DFT results

compound & case & method & remark & result \\
\hline
SiMe3Cl adsorbed on fluorinated hexagonal La2O3(0001), with 15.0 F per nm² & coverage 0.83 per nm², intact & r2SCAN+rVV10 & one of several forms of this termination; the surface is metastable, as it has a lower form & E_def(surface) 0.06 eV; distortion energy of the adsorbate, E_dist,ads 0.05 eV; ΔE_int of the deformed adsorbate and slab -0.80 eV; non-local dispersion part of the adsorption energy -0.30 eV \\
Ti(OiPr)4 adsorbed on bare TiN(111), ending in Ti & coverage 0.68 per nm², intact & r2SCAN+rVV10 & may include a change of the slab's magnetic state; the slab's magnetism is unchecked; the slab's magnetism is probably much exaggerated; at best metastable, as a reacted form is lower in r2SCAN+rVV10 & E_def(surface) 0.25 eV; distortion energy of the adsorbate, E_dist,ads 3.28 eV; ΔE_int of the deformed adsorbate and slab -7.74 eV; non-local dispersion part of the adsorption energy -1.36 eV \\
fluorinated wz-ZnO(10-10) (11.9 F/nm²) with adsorbed CO2 & coverage 0.75 per nm², intact & r2SCAN+rVV10 & the surface is metastable, as it has a lower form & E_def(surface) 0.10 eV; distortion energy of the adsorbate, E_dist,ads 0.01 eV; ΔE_int of the deformed adsorbate and slab -0.50 eV; non-local dispersion part of the adsorption energy -0.18 eV; ΔE_ZPE on adsorption 0.02 eV; highest adsorbate harmonic frequency 2409 cm^-1 \\
CoCp2 adsorbed on bare β-Ga2O3(010) & coverage 0.73 per nm², intact & r2SCAN+rVV10 & the surface is metastable, as it has a lower form; at best metastable, as a reacted form is lower in r2SCAN+rVV10 & E_def(surface) 0.55 eV; distortion energy of the adsorbate, E_dist,ads 0.37 eV; ΔE_int of the deformed adsorbate and slab -2.48 eV; non-local dispersion part of the adsorption energy -0.48 eV \\